Simulation summary

[DFT-PBEsol] BaZrO3 (space group Imma): highest zone-centre vibration of the computed cell = 790.0 cm⁻¹
[SevenNet-0 (machine-learned potential)] Ti₄SrBa₅O₁₄ (space group Amm2): highest zone-centre vibration of the computed cell = 706.3 cm⁻¹, energy of mixing from Sr3Ti2O7 and Ba3Ti2O7 in the I4/mmm structure = 5.969 meV/atom